Calculated properties

## t-HfO2 (110) slab in vacuum (P42/nmc, 6 cation layers), indexed to lattice parameters 3.6, 3.6 and 5.2 Å, peroxo groups on both faces, from 1 added O per 26 Å² cell on each
one-shot HSE06 on r²SCAN+rVV10 orbitals and geometries results
remark: not checked against measurements; it may have no barrier to the lower form; only metastable; the k-mesh can miss a band edge
ionisation energy (mean of both faces): 8.31 eV
electron affinity (mean of both faces): 2.50 eV
calculated band gap (counting any surface states): 5.8 eV

## substrate-free Hf0.5Zr0.5O2 film 8 cation layers thick, cut parallel to the (100) plane of the antipolar Pbca crystal, Miller indices referred to a 10.0 × 5.2 × 5.1 Å cell, alternating Hf and Zr planes, clean surface
HSE06 on r²SCAN+rVV10 geometries results
remark: this method missed its lab check; the k-mesh can miss a band edge
ionisation energy (from the bulk band edge, mean of both faces): 8.57 eV

## slab model of the monoclinic ZrO2 (001) surface (P21/c, free-standing, 6 cation layers), 1 H2O adsorbed on each surface per 27 Å² cell
HSE06 on r²SCAN+rVV10 geometries results
remark: this method missed its lab check; sensitive to the arrangement of H; the k-mesh can miss a band edge
ionisation energy (from the bulk band edge, mean of both faces): 7.80 eV